crystal, case, theory, remark, "shortest interfacial Ru-Ti bond, adsorbate Ru to substrate Ti [Å]"
bis(ethylcyclopentadienyl)ruthenium on pristine titanium (0001), 0.84 intact molecules per nm², rev-vdW-DF2, "the program warned about an electronic state; partly dissociated, with a bond stretched by over 18%; at best metastable, as a reacted form is lower in r2SCAN+rVV10", 2.33